DFT results

At the ωB97M-V/SMD//B3LYP-D4 level, the aqueous cleavage of the Si-O bond of Si(OH)3-OPO(OH)2 (a cluster model of phosphosilicate glass) by HF with HCl (3 further explicit waters, etchant at 1 mol/L, its parts already together, associative path) (remark: this method missed its lab check) shows an overall free-energy barrier ΔG‡ (25 °C, largest climb from the reactants or any earlier minimum) of 39.8 kJ/mol and a common logarithm of the transition-state theory (TST) rate per bond per second with 1 molar pre-associated etchant at 25 °C of 5.8.